## Hf₂Cu (I4/mcm)
linear response in PBEsol results
electron-phonon mass enhancement parameter λ: 1.27

## Ti5AlC3H (P3m1)
linear response in r2SCAN results
electron-phonon mass enhancement parameter λ: 0.39

## Rb₄RaSrAg₂ (R3m)
linear response in PBEsol results
electron-phonon mass enhancement parameter λ: 0.15

## BiThTe (P4/nmm)
linear response in PBEsol results
electron-phonon mass enhancement parameter λ: 0.26